{"formula": "PbSi3C4", "sg": "P3m1", "xc": "PET-OMat-S (machine-learned potential)", "remark": "without LO-TO splitting", "maximum zone-center phonon frequency (no LO-TO splitting) [cm-1]": 879}
{"formula": "Sc2Ge2Te5", "sg": "P-3m1", "xc": "PBE", "remark": "doubtful: it includes the strain energy of another functional's geometry", "ΔH_f [eV per atom]": -0.68}
{"formula": "SrPbSiGeO6", "sg": "Pmmm", "case": "+3% biaxial strain in the (001) plane", "xc": "PET-OMAD-S (machine-learned potential)", "mean atomic volume [A^3/atom]": 11.0}
{"formula": "α-quartz SiO2", "sg": "P3121", "case": "+0.75% biaxial strain in the (0001) plane", "xc": "PET-OMat-S (machine-learned potential)", "ΔE vs. the undeformed cell [meV per atom]": 0.413, "direction-averaged in-plane stress σ_ip (positive for tension) [GPa]": 0.656}